Calculated properties

DFT-LDA gives a bilayer of GaSe-type In2SSe (S-In-In-Se from the bottom) sliding from AbbA BccB to AbbA CaaC stacking (sites lettered from the bottom, anions in capitals) (remark: not checked against measurements) a peak interlayer shear stress (out of AbbA BccB stacking) of 382 MPa.